Q: What does HSE06 give for an iodine substitutional on tellurium in LaBiTe in No. 129 (1 in every 8 substituted)?
A: The calculated gap between filled and empty levels is 0.000 eV.

Q: What does GGA-PBEsol give for a magnesium substitutional on manganese in Ba3Mn2WO9 in No. 164 (1 in every 4 substituted)?
A: The substitution energy is -2.49 eV.

Q: What does HISS give for the KSrRhH6(110) surface in No. 216 (5.4 Å slab) (remark: doubtful: it includes the strain energy of another functional's geometry)?
A: The surface energy is 0.36 J/m².

Q: What does HSE06 give for LiSrP in No. 129?
A: The calculated widest gap near the Fermi level is 1.565 eV and the calculated gap between filled and empty levels is 1.565 eV.

Task: estimate the vdW-DF result for a gold substitutional on copper in T′-lanthanum cuprate in No. 139 (1 in every 5 substituted) (remark: doubtful: the average over energy may be far from the value at the Fermi level itself, and can even change the other way).
Answer: density of states within about 0.4 eV of the Fermi level 0.160 states/eV per atom

Task: estimate the GGA-PBEsol result for a cadmium substitutional on indium in InGaAl2O6 in No. 148 (1 in every 4 substituted).
Answer: substitution energy 2.94 eV

Q: What does SevenNet-l3i5 (machine-learned potential) give for the LaCoC2(010) surface in No. 38 (11.3 Å slab)?
A: The surface energy is 1.53 J/m².

Q: What does r²SCAN give for the Zr5In(100) surface in No. 65 (6.6 Å slab)?
A: The surface energy is 1.63 J/m².

Task: estimate the HSE06 result for N substituting for O in a sheet of Sr2ZnO2I2 (1 in 8).
Answer: electron affinity 4.58 eV

Task: estimate the GGA-PBEsol result for a neutral gold-on-palladium antisite (site 2 of 2) in Sr8Pd5Au in No. 82 (vs. pure elements, 28 atoms/cell).
Answer: formation energy -0.34 eV

Q: What does HSE06 give for Ba2InTe4 in No. 11 (remark: doubtful: the k-points may have missed a band edge, or a crossing of bands)?
A: The density of states within about 0.4 eV of the Fermi level is 0.015 states/eV per atom.

Task: estimate the TASK result for TlCdSbCl6 in P312 (remark: doubtful).
Answer: mean electron effective mass 1.64 electron masses